Calculated properties

According to RPBE//rev-vdW-DF2, the reaction CH2CH* → CH2C* + H* on Sc/Si-terminated ScSi(010) (axes c < a < b) has an E_a from the adsorbed reactant of 1.16 eV.
According to rev-vdW-DF2, the O-transfer step from adsorbed COOH to the Ni(111) surface, COOH* → COH* + O* (remark: this method missed its lab check) has an E_a from the adsorbed reactant of 1.13 eV.
At the RPBE//rev-vdW-DF2 level, the H-transfer step from adsorbed CH3CH2CH3 to the Ir(211) surface, CH3CH2CH3* → CH3CH2CH2* + H* (remark: the reactant is unbound in this method, so this means little) shows an E_a from the adsorbed reactant of 0.44 eV.
According to optB88-vdW//rev-vdW-DF2, the reaction Ru(EtCp)(dmpd)* → Ru(dmpd)* + (EtCp)* on Ru(0001) precovered with 10.1 H per nm² (1.59 nm² cell, dmpd: 2,4-dimethylpentadienyl) (remark: the same calculation in rev-vdW-DF2 missed its lab check on clean surfaces' barriers; the layer rearranges into a higher form than its reference, and a lower one may exist; the search may have missed a lower arrangement of the layer; DFT didn't follow the whole path; the saddle is mainly another motion than the bond's breaking) has an E_a from the adsorbed reactant of 1.72 eV.
At the r²SCAN+rVV10//rev-vdW-DF2 level, the reaction CH3CH* → CH3* + CH* on Si-terminated tetragonal WSi2(112) (remark: the same calculation in rev-vdW-DF2 missed its lab check; the surface itself rearranges) shows an E_a from the adsorbed reactant of 1.94 eV.
According to optB88-vdW//rev-vdW-DF2, dissociation of adsorbed MoH2 into MoH* and H* on Si-terminated Mo5Si3(110) (remark: the same calculation in rev-vdW-DF2 missed its lab check) has an E_a from the adsorbed reactant of 0.06 eV.
At the optB88-vdW//rev-vdW-DF2 level, dissociation of adsorbed CH3F into CH3* and F* on Al-terminated RuAl(100) (remark: the same calculation in rev-vdW-DF2 missed its lab check; a structure isn't fully relaxed) shows an E_a from the adsorbed reactant of 0.26 eV and a TS energy vs. gas-phase reactant of -0.08 eV.
According to r²SCAN+rVV10//rev-vdW-DF2, the decomposition of adsorbed SiH2N(C(CH3)(NCH3))(CH3) to adsorbed Me-amd and SiH2 on Si-terminated IrSi(011) (lattice parameters b < a < c) (Me-amd: N,N'-dimethylacetamidinate) (remark: the same calculation in rev-vdW-DF2 missed its lab check) has an E_a from the adsorbed reactant of 0.50 eV.
At the optB88-vdW//rev-vdW-DF2 level, the reaction Mo(CH3NCH2)(N(CH3)2)3* → Mo(N(CH3)2)3* + CH3NCH2* on Mo(111) (remark: the same calculation in rev-vdW-DF2 missed its lab check) shows an E_a from the adsorbed reactant of 0.02 eV.
At the optB88-vdW//rev-vdW-DF2 level, dissociation of adsorbed Al(Me-amd)(C2H5) into adsorbed Al(C2H5) and adsorbed Me-amd on the Al/Ni-terminated (110) surface of NiAl (Me-amd: N,N'-dimethylacetamidinate) (remark: the same calculation in rev-vdW-DF2 missed its lab check; DFT didn't follow the whole path) shows an E_a from the adsorbed reactant of 0.65 eV.
According to RPBE//rev-vdW-DF2, the reaction SiHI2* → SiHI* + I* on Si-terminated tetragonal MoSi2(112) has an E_a from the adsorbed reactant of 0.17 eV.
According to r²SCAN+rVV10//rev-vdW-DF2, dissociation of adsorbed CH3NCH into CH2NCH* and H* on Si-terminated NiSi2(111) (remark: the same calculation in rev-vdW-DF2 missed its lab check) has an E_a from the adsorbed reactant of 1.09 eV.
According to r²SCAN+rVV10//rev-vdW-DF2, the reaction Al(N(CH3)2)2I* → Al(N(CH3)2)I* + N(CH3)2* on Al-terminated θ-CuAl2(001) (remark: the same calculation in rev-vdW-DF2 missed its lab check) has an E_a from the adsorbed reactant of 1.16 eV and a TS energy vs. gas-phase reactant of -1.94 eV.
At the rev-vdW-DF2 level, the surface reaction cyclo[CCCH2CH2CCCH2CH](ads) → cyclo[CCCH2CHCCCHCH2](ads) + H(ads) on Rh(211) (remark: this method missed its lab check) shows an E_a from the adsorbed reactant of 0.67 eV.
At the RPBE//rev-vdW-DF2 level, dissociation of adsorbed SiHN(CH3)2 into SiN(CH3)2* and H* on Si-terminated TaSi2(10-12) (remark: the top lies below the separated reactants or products) shows an E_a from the adsorbed reactant of -0.01 eV.
At the RPBE//rev-vdW-DF2 level, the reaction CHNH* → CH* + NH* on N-terminated ε-TaN(10-11) shows an E_a from the adsorbed reactant of 1.74 eV.
At the RPBE//rev-vdW-DF2 level, TiCl3_ad → TiCl2_ad + Cl_ad on Al-terminated γ-TiAl (110) (remark: may include the slab's own magnetism) shows an E_a from the adsorbed reactant of 0.34 eV.
At the optB88-vdW//rev-vdW-DF2 level, the reaction SiCl2* → SiCl* + Cl* on Ni/Si-terminated NiSi(111) (remark: the same calculation in rev-vdW-DF2 missed its lab check) shows an E_a from the adsorbed reactant of 0.46 eV and a TS energy vs. gas-phase reactant of -1.94 eV.
At the r²SCAN+rVV10//rev-vdW-DF2 level, SiHCl* → SiH* + Cl* on Ru/Si-terminated RuSi(110) with the CsCl structure (remark: the same calculation in rev-vdW-DF2 missed its lab check; the saddle has no imaginary mode on a rigid slab) shows an E_a from the adsorbed reactant of 0.57 eV.
According to r²SCAN+rVV10//rev-vdW-DF2, the elementary step CH3CH(CH3)NCH2* → CH3CH(CH3)NCH* + H* at the Al/Co-terminated (110) surface of CoAl (remark: the same calculation in rev-vdW-DF2 missed its lab check; the slab's lower magnetic state isn't used) has an E_a from the adsorbed reactant of 0.04 eV and a TS energy vs. gas-phase reactant of -2.42 eV.
According to optB88-vdW//rev-vdW-DF2, *Mo(NH3)F3 → *Mo(NH2)(HF)F2 on β-Mo2N(001) (Mo/N termination) (remark: the same calculation in rev-vdW-DF2 missed its lab check) has an E_a from the adsorbed reactant of 1.15 eV.
At the RPBE//rev-vdW-DF2 level, the reaction AlCpI2* → AlCpI* + I* on Al/Sc-terminated Al3Sc(111) shows an E_a from the adsorbed reactant of 0.10 eV and a TS energy vs. gas-phase reactant of -0.79 eV.
At the optB88-vdW//rev-vdW-DF2 level, the elementary step CH2NH2* → CH2NH* + H* at the Co/Si-terminated (100) surface of CoSi (remark: the same calculation in rev-vdW-DF2 missed its lab check) shows an E_a from the adsorbed reactant of 1.42 eV.
According to optB88-vdW//rev-vdW-DF2, the elementary step AlFI3* → AlI3* + F* at the Al/Rh-terminated (110) surface of RhAl (remark: the same calculation in rev-vdW-DF2 missed its lab check; an adsorbate has partly split; only an estimate, as no saddle converged; further bonds break past the saddle) has an E_a from the adsorbed reactant of 1.32 eV.
At the rev-vdW-DF2 level, the reaction Ni(iPr-dad)* → Ni(CH3CH(CH2)NCHCHNCH(CH3)CH3)* + H* on Ni-terminated δ-Ni2Si(100) (axes b < a < c) (iPr-dad: 1,4-diisopropyl-1,4-diazabutadiene) (remark: this method missed its lab check) shows an E_a from the adsorbed reactant of 1.18 eV.
According to RPBE//rev-vdW-DF2, the H-transfer step from adsorbed CoH(PF3) to the Co(0001) surface, CoH(PF3)* → Co(PF3)* + H* (remark: a ligand is bound by another atom than usual) has an E_a from the adsorbed reactant of 0.09 eV.
According to RPBE//rev-vdW-DF2, the elementary step SiF4* → SiF3* + F* at the Si/Ti-terminated (0001) surface of Ti5Si3 (remark: the program warned about an electronic state; the barrier may be too low, as DFT didn't follow the whole path) has an E_a from the adsorbed reactant of 0.08 eV and a TS energy vs. gas-phase reactant of -0.48 eV.
According to r²SCAN+rVV10//rev-vdW-DF2, the elementary step AlClF* → AlF* + Cl* at the Al/Ir-terminated (110) surface of IrAl (remark: the same calculation in rev-vdW-DF2 missed its lab check) has an E_a from the adsorbed reactant of 0.41 eV.
According to optB88-vdW//rev-vdW-DF2, the reaction CH3NH2* → CH3NH* + H* on Hf/N-terminated HfN(100) (remark: the same calculation in rev-vdW-DF2 missed its lab check; the program warned about an electronic state; the barrier may be too low, as DFT didn't follow the whole path) has an E_a from the adsorbed reactant of 1.11 eV and a TS energy vs. gas-phase reactant of -0.17 eV.
According to optB88-vdW//rev-vdW-DF2, the reaction Ti(HF)NF* → TiNF* + HF* on N/Ti-terminated TiN(100) (remark: the same calculation in rev-vdW-DF2 missed its lab check; freeing the products takes more than this barrier; a reactant or product has no intact minimum) has an E_a from the adsorbed reactant of 0.28 eV.
At the r²SCAN+rVV10//rev-vdW-DF2 level, the H-transfer step from adsorbed CH3C(CH2)NH2 to the Cu(111) surface, CH3C(CH2)NH2* → CH3C(CH2)NH* + H* (remark: the same calculation in rev-vdW-DF2 missed its lab check) shows an E_a from the adsorbed reactant of 1.22 eV and a TS energy vs. gas-phase reactant of 0.15 eV.